DFT results

We ran vdW-DF3-opt2 on orthorhombic nickel diphosphide (space group Pnnm, #58) (remark: doubtful: it includes the strain energy of another functional's geometry) and found that its E − E_pyrite is 3.92 meV per atom.